## trigonal C4 Ge2 Si5 Sn1 [P3m1]
r²SCAN results
remark: without LO-TO splitting
highest zone-center phonon frequency: 813 cm⁻¹

## cubic Ga3 Mg1 O1 [Pm3̄m]
PBEsol results
remark: without LO-TO splitting
highest zone-center phonon frequency: 164 cm⁻¹

## C49 ZrSi₂, -3% uniaxial strain along [100]
r²SCAN results
remark: without LO-TO splitting
highest zone-center phonon frequency: 466 cm⁻¹

## CaZn7O8 [P3m1], +2.25% biaxial strain in the (10-10) plane, other dimensions held
PBEsol results
remark: without LO-TO splitting
highest zone-center phonon frequency: 514 cm⁻¹

## cubic ordered Al₀.₂₅In₀.₇₅N [P4̄3m]
GFN1-xTB (tight binding) results
remark: without LO-TO splitting
highest zone-center phonon frequency: 461 cm⁻¹

## YCoGa2 [Cmcm]
r²SCAN results
remark: without LO-TO splitting
highest zone-center phonon frequency: 241 cm⁻¹

## cubic Mg1 Po1 [F4̄3m]
r²SCAN results
remark: without LO-TO splitting
highest zone-center phonon frequency: 220 cm⁻¹

## tetragonal Al1 Ca1 Ga2 Zn1 [I4̄m2], +3% biaxial strain in the (001) plane, other dimensions held
HSE06 results
remark: without LO-TO splitting
highest zone-center phonon frequency: 255 cm⁻¹